aqueous [Pt(NO3)(OH)3(H2O)2], octahedral, singlet, ligand bound by 1 O; ligand, in any protonation state: nitrate | ωB97M-V/SMD//B3LYP-D4 with no outer waters | WBI between Pt and the ligand's donor O 0.30 | smallest Pt–O(hydroxide) Wiberg bond index (WBI) 0.59 | Pt–OH Wiberg bond order (highest value) 0.62 | Pt–O(H2O) WBI 0.27